Computed values

PBEsol gives the Sc-Pd-Pt compound Sc3Pd2Pt in P4/mmm, tetragonal a lowest optical phonon at the zone centre (negative if imaginary) of 66.90 cm⁻¹.
MACE-MPA-0 (machine-learned potential) gives ordered Mg0.5Zn0.5La in Fm-3m, cubic a lowest optical phonon at the zone centre (negative if imaginary) of 82.35 cm⁻¹.
r²SCAN+D3(BJ)-ATM predicts that the sodium rhodium sulfide NaRhS2 in R-3m, rhombohedral has a lowest optical phonon at the zone centre (negative if imaginary) of 141.6 cm⁻¹, a mean electronic relative permittivity of 9.639 and a long-wavelength refractive index (mean over directions) of 3.105.
r2SCAN predicts that the Mg-Zn-Zr-Rh compound MgZn3Zr4Rh4 in I4mm, tetragonal ([001] axis strained uniaxially by -1.6%) has a lowest optical phonon at the zone centre (negative if imaginary) of 54.39 cm⁻¹.
r2SCAN predicts that zircon-type lanthanum orthovanadate has a lowest optical phonon at the zone centre (negative if imaginary) of 83.55 cm⁻¹.
BEEF-vdW gives the lead tin selenide PbSnSe2 in P4/mmm, tetragonal (+1.6% (001) biaxial strain) a lowest optical phonon at the zone centre (negative if imaginary) of -74.77 cm⁻¹.
HSE06 gives the potassium rhodium fluoride KRhF6 in R-3, rhombohedral (under 5 GPa pressure) a lowest optical phonon at the zone centre (negative if imaginary) of -442.6 cm⁻¹.
PBEsol predicts that MgGa2SiN4 in I-42m has a lowest optical phonon at the zone centre (negative if imaginary) of 204.7 cm⁻¹, a mean electronic relative permittivity of 5.192, a long-wavelength refractive index (mean over directions) of 2.279 and a birefringence (extraordinary less ordinary index) of 0.021.
PBEsol predicts that SnGe2Si5 in Pmm2 (-3.6% biaxial strain in the (100) plane) has a lowest optical phonon at the zone centre (negative if imaginary) of 60.88 cm⁻¹.
PBEsol gives the Mg-Ti-Rh-Tl compound MgTiRhTl in F-43m, cubic a lowest optical phonon at the zone centre (negative if imaginary) of 144.1 cm⁻¹ and a birefringence (extraordinary less ordinary index) of 0.000.
r2SCAN gives the Rh-Pt-Au-Zn compound Rh3Pt3Au2Zn4 in I4/mmm, tetragonal ([001] axis strained uniaxially by -1.6%) a lowest optical phonon at the zone centre (negative if imaginary) of 69.23 cm⁻¹.
WC gives Y2CuAl in Fm-3m a lowest optical phonon at the zone centre (negative if imaginary) of 63.40 cm⁻¹.
BEEF-vdW predicts that TlRbSe in F-43m has a lowest optical phonon at the zone centre (negative if imaginary) of 56.83 cm⁻¹.
PBEsol gives CaGa2Se2Te2 in Cccm, orthorhombic a lowest optical phonon at the zone centre (negative if imaginary) of 36.73 cm⁻¹.
PET-MAD-S 1.6 (machine-learned potential) predicts that the francium yttrium oxide FrYO2 in P63/mmc, hexagonal has a lowest optical phonon at the zone centre (negative if imaginary) of 25.09 cm⁻¹.
PBEsol gives BaCrNiAs2 in I-4m2 a lowest optical phonon at the zone centre (negative if imaginary) of 90.17 cm⁻¹.
r2SCAN gives Cs2Li4Br5Cl in I-42m, tetragonal (+2.4% shear deformation between [100] and [001]) a lowest optical phonon at the zone centre (negative if imaginary) of 46.79 cm⁻¹, a mean electronic relative permittivity of 2.739 and a long-wavelength refractive index (mean over directions) of 1.655.
PBEsol predicts that the Ti-V-Mo-Ir compound TiVMoIr in F-43m, cubic has a lowest optical phonon at the zone centre (negative if imaginary) of 195.0 cm⁻¹, an electron-phonon coupling constant λ of 0.168 and an electrons' mean free path at 300 K of 17.87 nm.
PBEsol predicts that Cd2Zn5S4Se3 in R3m, rhombohedral has a lowest optical phonon at the zone centre (negative if imaginary) of 25.48 cm⁻¹.
HSE03 gives Pd2Tl3 in P-3m1 a lowest optical phonon at the zone centre (negative if imaginary) of 58.63 cm⁻¹.
r2SCAN predicts that discandium trisulfide in R-3, rhombohedral has a lowest optical phonon at the zone centre (negative if imaginary) of 131.3 cm⁻¹, a mean electronic relative permittivity of 6.954, a long-wavelength refractive index (mean over directions) of 2.637 and a birefringence (extraordinary less ordinary index) of -0.122.
rVV10 predicts that BiAlSb2S6 in R3m, rhombohedral has a lowest optical phonon at the zone centre (negative if imaginary) of 12.38 cm⁻¹.
PBEsol predicts that the Pt-Co-Al compound Pt2CoAl3 in P4/mmm, tetragonal ([110] axis strained uniaxially by -1.5%) has a lowest optical phonon at the zone centre (negative if imaginary) of 50.20 cm⁻¹.
HSE06 predicts that TiV3C2 in P3m1 has a lowest optical phonon at the zone centre (negative if imaginary) of -281.4 cm⁻¹.
r2SCAN gives GaBP2 in P-4m2 a lowest optical phonon at the zone centre (negative if imaginary) of 183.0 cm⁻¹, a mean lattice thermal conductivity at 300 K of 81.43 W/(m K), a lattice thermal conductivity across the c axis at 300 K of 89.31 W/(m K), a lattice thermal conductivity along the c axis at 300 K of 65.68 W/(m K) and a mean lattice thermal conductivity at 300 K with a single isotope of each element of 88.62 W/(m K).
HSE06+D3(BJ) gives In5GaSe3S3 in P3m1, trigonal (+2.25% (0001) biaxial strain) a lowest optical phonon at the zone centre (negative if imaginary) of 19.88 cm⁻¹.
PBEsol gives the potassium silver thorium sulfide K2Ag2ThS4 in C2/m, monoclinic ([100] axis strained uniaxially by -0.8%) a lowest optical phonon at the zone centre (negative if imaginary) of 62.14 cm⁻¹.
r2SCAN gives In6NP2As3 in P3m1, trigonal a lowest optical phonon at the zone centre (negative if imaginary) of 29.28 cm⁻¹.
r2SCAN predicts that silver orthothiophosphate in Pmn21, orthorhombic (+1% (001) biaxial strain) has a lowest optical phonon at the zone centre (negative if imaginary) of 24.86 cm⁻¹.
r2SCAN gives Rb2HfBr4I2 in C2/m, monoclinic (ε = +2.4% along [010], all other strain components zero) a lowest optical phonon at the zone centre (negative if imaginary) of 17.24 cm⁻¹, a mean electronic relative permittivity of 3.236 and a long-wavelength refractive index (mean over directions) of 1.799.
PBEsol gives InGaAlAs3 in P3m1 a lowest optical phonon at the zone centre (negative if imaginary) of 43.60 cm⁻¹.
HSE06 predicts that cubic barium silicide ([001] axis strained uniaxially by +1%) has a lowest optical phonon at the zone centre (negative if imaginary) of 55.99 cm⁻¹.